DFT results

CsBi2CuS4 [R3m] | r²SCAN+rVV10 | ρ: 6.02 g/cc | decomposition energy ΔEd (compound minus competing phases): 62 meV/atom | E_coh per atom: 3.40 eV atom⁻¹
tetragonal Rb2OsO2Br4 [I4/mmm, #139] | r²SCAN+rVV10 | ρ: 4.67 g/cc | decomposition energy ΔEd (compound minus competing phases): 31 meV/atom | E_coh per atom: 3.69 eV atom⁻¹
tetragonal Pr6Fe13Pd [I4/mcm, #140] | r²SCAN | ρ: 7.38 g/cc | decomposition energy ΔEd (compound minus competing phases): 53 meV/atom | density of states at the Fermi level: 0.85 per eV per atom
rhombohedral LiFeS2 [R3, #146] | r²SCAN | ρ: 2.18 g/cc | E_coh per atom: 3.89 eV atom⁻¹
CuIrTeSe3 [P21] | r²SCAN | ρ: 8.57 g/cc | E_coh per atom: 3.73 eV atom⁻¹ | density of states at the Fermi level: 0.099 per eV per atom
trigonal B2CN2 [P3m1, #156] | r²SCAN+rVV10 | ρ: 2.34 g/cc | decomposition energy ΔEd (compound minus competing phases): 2 meV/atom | E_coh per atom: 7.11 eV atom⁻¹
monoclinic Bi2NiTiO6 [Pc, #7] | r²SCAN+U | ρ: 8.22 g/cc | decomposition energy ΔEd (compound minus competing phases): 24 meV/atom
orthorhombic Sr2PtH6 [Cmce, #64] | PBEsol | ρ: 6.02 g/cc